Simulation summary

HSE06 ΔSCF on r2SCAN+rVV10 geometries run on TMS-functionalized α-cristobalite SiO2(101) with 2.4 O-TMS and 2.4 OH per nm², F atom (bonded to Hf; one of 4 alike) of intact adsorbed HfF4, coverage 0.61 per nm² (remark: not checked against measurements; one of several forms of this termination) finished: chemical shift ΔEb of the fluorine 1s binding energy relative to fluorine bonded to hafnium in HfF4 vapour = -2.46 eV
PBEsol ΔSCF on r2SCAN geometries run on alpha-Al2O3, Ga–F defect pair (Ga_Al–F_O), charge +1, atom: F with 3 Al at 1.92 to 2.18 Å and 1 Ga at 2.27 Å, part of the defect (remark: such values missed their lab check, which had only other elements) finished: F 1s core-level binding energy shift relative to substitutional F on the O site in charge state +1 = -0.20 eV
PBEsol ΔSCF on r2SCAN+rVV10 geometries run on Mo(110)-(2×1) with 0.5 ML of O in threefold hollow sites, F atom (bonded to Mo, and to 2 Mo of the surface; one of 2 alike) of intact adsorbed MoF6, coverage 0.89 per nm² (remark: not checked against measurements; partly dissociated, with a bond stretched by over 18%; at best metastable, as a reacted form is lower; a bond of the surface opens) finished: chemical shift of the fluorine 1s binding energy relative to fluorine bonded to molybdenum in MoF6 vapour, corrected by adding the work function of the adsorbate-free surface = -3.17 eV
r2SCAN ΔSCF on r2SCAN+rVV10 geometries run on clean m-HfO2(-111), F atom (bonded to Hf of the surface; F-surface Hf 1.96 Å) of reacted NF3 (split into NO (with O from the slab, with no bond to the surface) and 3 × F (on Hf)), coverage 0.76 per nm² (remark: not checked against measurements; other products may be lower) finished: chemical shift ΔEb of the fluorine 1s binding energy relative to fluorine bonded to nitrogen in NF3 vapour = -5.57 eV, F 1s XPS shift due to initial-state effects, relative to N-bound F in NF3 vapor = -3.68 eV, screening contribution to the F 1s binding energy shift with respect to F bound to N in gaseous NF3 = -1.89 eV